DFT results

The B_Si defect in α-quartz silica (charge 0, spin 1/2, about C1 symmetry, nucleus: O with 2 Si at 1.60 to 1.62 Å, 2.59 Å from the atom with the most spin) was studied in HSE06 hybrid DFT, where its isotropic ¹⁷O hyperfine coupling a equals -2.75 MHz, its axial ¹⁷O hyperfine coupling b (A∥ = a + 2b) equals -8.60 MHz, its quadrupole coupling eQVzz/h of ¹⁷O equals -5.36 MHz, its field-gradient asymmetry η equals 0.38, its net spin on the atom (in its Voronoi cell) equals 0.044 electrons and its net s spin on the atom (in its PAW sphere) equals 0.001 electrons.
Within DD-PBE0 on HSE06 geometries, the Mn_Hf defect in monoclinic hafnia (charge -2, spin 5/2, about C1 symmetry, nucleus: O with 2 Hf at 1.98 to 2.05 Å and 1 Mn at 2.11 Å, 2.11 Å from the atom with the most spin) is found to have an isotropic ¹⁷O hyperfine coupling a of -7.64 MHz, an axial ¹⁷O hyperfine coupling b (A∥ = a + 2b) of -1.03 MHz and a net spin on the atom (in its Voronoi cell) of 0.050 electrons.